When In4PAs3 (space group C2/m) is calculated with DFT (PBEsol), the Debye temperature from elastic constants is 255.2 K.